crystal  symmetry  method  elastic tensor component C44 [GPa]  Poisson's ratio (Voigt–Reuss–Hill average)  empirically estimated Vickers hardness [GPa]  longitudinal wave velocity of the polycrystalline aggregate [km s⁻¹]  vt (polycrystal) [km s⁻¹]  Debye temperature (elastic) [K]
ordered In₀.₂Al₀.₈P₀.₂Sb₀.₈  I-4, no. 82  PET-MAD-S 1.6 (machine-learned potential)  38.06  0.271  4.409  4.622  2.591  281.8